Calculations on Fe3Co2Ni (P-3m1) with DFT (PBEsol) yield a heat of formation of 0.03 eV per atom.
With MS-PBEl, we obtain for NiTa2Cl12 (No. 2) (remark: doubtful: it includes the strain energy of another functional's geometry) a heat of formation of -1.08 eV per atom.
With DFT-LDA, we obtain for Mg4Pd3Zn (No. 166) (remark: doubtful: it includes the strain energy of another functional's geometry) a heat of formation of -0.57 eV per atom.
With DFT (PBEsol), we obtain for AgCo3Al4 (P4/mmm) a heat of formation of -0.49 eV per atom.
With SevenNet-l3i5 (machine-learned potential), we obtain for Y3Sc3C2 (No. 12) (C2/m order with 50% unlike pairs) a heat of formation of -0.34 eV per atom.
Calculations on UPtAs2 (No. 129) with optB88-vdW (remark: doubtful: it includes the strain energy of another functional's geometry) yield a heat of formation of -0.60 eV per atom.
With PBE+U, we obtain for MnFeGeO4 (No. 74) a heat of formation of -1.95 eV per atom.
Calculations on TbNi4Au (F-43m) with PET-OMat-S (machine-learned potential) yield a heat of formation of -0.38 eV per atom.
Calculations on SrCa3SiGe (No. 1) with r2SCAN meta-GGA yield a heat of formation of -0.63 eV per atom.
With rev-vdW-DF2, we obtain for Ti2CdBr4 (No. 12) a heat of formation of -1.12 eV per atom.
Calculations on GaSbO4 (No. 12) with SCAN (remark: doubtful: it includes the strain energy of another functional's geometry) yield a heat of formation of -1.70 eV per atom.
Calculations on BiInCl6 (R-3) with BEEF-vdW yield a heat of formation of -1.14 eV per atom.
With PET-MAD-S 1.6 (machine-learned potential), we obtain for LiF5 (No. 141) a heat of formation of -0.80 eV per atom.
With MS2, we obtain for Pb5Se3Te2 (No. 166) (remark: doubtful: it includes the strain energy of another functional's geometry) a heat of formation of -0.46 eV per atom.
With DFT (PBEsol), we obtain for SrCuSe2 (No. 123) a heat of formation of -0.97 eV per atom.
With DFT (PBEsol), we obtain for Cd3Cu3TeS3Se2 (No. 8) a heat of formation of -0.31 eV per atom.